DFT results

When Nd3Si2S8I (space group C2/c) is calculated with r²SCAN, the elastic stiffness C11 is 85.3 GPa, the elastic stiffness C12 is 38.1 GPa, the elastic stiffness C13 is 30.9 GPa, the elastic stiffness C22 is 80.4 GPa, the elastic stiffness C23 is 45.6 GPa and the elastic stiffness C33 is 95.8 GPa.